Computed values

| Compound | Space group | System | Theory | Remark | Result |
|---|---|---|---|---|---|
| D03 Fe3Ga | Fm-3m, No. 225 | - | rMS-RPBEl | - | net moment 1.74 μB per atom |
| LiTlCd2F4Cl2 | I4mm, No. 107 | under 1 GPa | PET-OMat-S (machine-learned potential) | - | volume 20.8 Å³ per atom |
| RbKNaP | P63mc, No. 186 | - | PBEsol | without LO-TO splitting | top optical phonon 175 cm⁻¹ |
| MgCu2SiS2TeSe | P1 | - | WC | - | volume 21.2 Å³ per atom |
| CrCo3 | Pm-3m, No. 221 | - | OFR2 | doubtful: the cell isn't fully relaxed | energy of formation 0.08 eV per atom |
| La4Y2O9 | P-3m1, No. 164 | - | DD-RSH-CAM | - | computed band gap 6.59 eV |
| Sn9Si | R3m, No. 160 | +1% (0001) biaxial strain | PET-MAD-S 1.6 (machine-learned potential) | without LO-TO splitting | top optical phonon 311 cm⁻¹ |
| K2La2SSe3 | P3m1, No. 156 | - | r2SCAN | - | mean electron mass 0.72 electron masses |
| Rb2NaRhBr6 | P-3m1 | - | optB88-vdW | - | energy of formation -1.52 eV per atom |
| KNbS2 | P-6m2, No. 187 | - | PBEsol | - | elastic constant C13 34.18 GPa; elastic constant C33 164.7 GPa; elastic constant C44 43.77 GPa; Poisson's ratio (Hill average) 0.238; longitudinal speed of sound in a polycrystal 5.857 km/s; transverse speed of sound in a polycrystal 3.435 km/s |
| In2Al2P3Sb | R3m | +2% biaxial strain in the (11-20) plane, other dimensions held | HSE06 | - | computed band gap 0.85 eV |
| CsRbLi2Hg2Se4 | Cmm2, No. 35 | - | vdW-DF3-opt2 | - | volume 29.0 Å³ per atom |